Computed values

## Ru2CuAl3 [P4/nmm], neutral C interstitial, 24-atom cell
HSE06 results
density of states within about 0.4 eV of the Fermi level: 0.253 states/eV per atom

## TaRuPtPd [Pmmm, No. 47], neutral Ta vacancy, 32-atom cell
r2SCAN results
density of states within about 0.4 eV of the Fermi level: 0.770 states/eV per atom

## In2S [R-3m], neutral In interstitial, 24-atom cell
HSE06 results
density of states within about 0.4 eV of the Fermi level: 0.268 states/eV per atom

## Sc2C [P-3m1, No. 164], vanadium at the Sc position, 1 in 18
r2SCAN results
density of states within about 0.4 eV of the Fermi level: 0.820 states/eV per atom

## Y8SiAs4S3 [R-3m]
PBEsol results
density of states within about 0.4 eV of the Fermi level: 0.243 states/eV per atom

## Ca2PdCu4Ge3 [P-4m2, No. 115], neutral Ge vacancy (5-fold site), 30-atom cell
HSE06 results
density of states within about 0.4 eV of the Fermi level: 0.332 states/eV per atom

## ScZn2 [P-62m, No. 189]
r2SCAN+SOC results
density of states within about 0.4 eV of the Fermi level: 0.488 states/eV per atom

## Ti7VCN7 [R3m, No. 160]
HSE06 results
density of states within about 0.4 eV of the Fermi level: 0.318 states/eV per atom

## Ag2ZnAsSe4 [I-4, No. 82]
r2SCAN results
density of states within about 0.4 eV of the Fermi level: 0.309 states/eV per atom

## La2RhPt3Si4 [P-4m2], Ni substituting for Si (site 3 of 3), 25% Ni
r2SCAN results
remark: doubtful: the average over energy may be far from the value at the Fermi level itself, and can even change the other way
density of states within about 0.4 eV of the Fermi level: 0.542 states/eV per atom

## Cu2ZnAlSe4 [I-42m, No. 121]
r2SCAN+rVV10+SOC results
density of states within about 0.4 eV of the Fermi level: 0.490 states/eV per atom

## Sr2CaPd3Sb4 [P-4m2, No. 115], neutral Sr vacancy, 30-atom cell
PBEsol results
density of states within about 0.4 eV of the Fermi level: 0.435 states/eV per atom

## LaCoIn5 [P4/mmm, No. 123]
r2SCAN results
density of states within about 0.4 eV of the Fermi level: 0.442 states/eV per atom

## Ag6TeO8 [R-3, No. 148]
mBEEF results
density of states within about 0.4 eV of the Fermi level: 0.370 states/eV per atom

## Sr2Zn4In3Ge [C222]
r2SCAN+SOC results
density of states within about 0.4 eV of the Fermi level: 0.359 states/eV per atom

## Fe5Al8 [I-43m, No. 217], Hg at the Al position (11-fold site), 1 in 16
r2SCAN+rVV10 results
density of states within about 0.4 eV of the Fermi level: 0.405 states/eV per atom
spin polarisation near the Fermi level: -44.75 %
net spin moment of the cell: 17.42 μB
largest spin moment on one atom: 2.349 μB